LDA run on intermetallic Co₂Ni (space group P-3m1) finished: formation energy = 0.0 eV per atom
rev-vdW-DF2 run on ZnSnO3 (space group R3c), -3.6% biaxial strain in the (0001) plane finished: hole mass (harmonic mean over directions) = 1.729 m_e, energy relative to the unstrained cell = 29.96 meV/atom, mean in-plane stress, positive in tension = -12.52 GPa